B2CPt2Y in I4/mmm, -1% axial strain in the [001] direction / r2SCAN / average volume per atom 12.8 Å3/atom
Nb7Ni in Im-3m / PBEsol / average volume per atom 16.6 Å3/atom